compound; space group; case; theory; remark; resistivity at 300 K [μΩ cm]; measured
orthorhombic MgCuTe₂; Amm2, #38; -; PBEsol; -; 52.4; -
tetragonal W₂IrRu; P4/mmm, #123; -; r²SCAN; -; 12.4; -
B1 hafnium mononitride; -; uniaxially strained by -0.8% along [111]; PBEsol; -; 10.9; unstrained HfN (rock-salt, Fm-3m): resistivity 33 μΩ cm (bulk, approximate)
hexagonal Au₅Ag; P-62m, #189; -; PBEsol; -; 3.3; -
Ta2WMo3; Amm2; -; PBEsol; -; 4.7; -
tetragonal TaHfRu₆; P4/mmm, #123; -; PBEsol; -; 21.4; -
cubic KSrMg₄; F-43m, #216; -; PBEsol; -; 24.0; -
tetragonal SrCu₂Ge₂; I4/mmm, #139; -; r²SCAN; -; 11.1; -
hexagonal Nb₄TiCN₄; P-6m2, #187; -; r²SCAN; -; 34.8; -
Ta5WN6; P-6; -; PBEsol; -; 43.9; -
orthorhombic CuAl₇; Fmmm, #69; -; PBEsol; -; 5.4; -
Nb2VN3; Amm2; -; PBEsol; doubtful; 33.2; -
Zr3Ti3Sn2Si; P-62m; -; PBEsol; doubtful; 48.4; -
trigonal Ta₂HfMoP₄; P3m1, #156; -; PBEsol; doubtful; 48.2; -
tetragonal YPdZnGa₂; I-4m2, #119; -; PBEsol; -; 23.7; -
Ta2NbW5; Pmm2; -; PBEsol; -; 42.3; -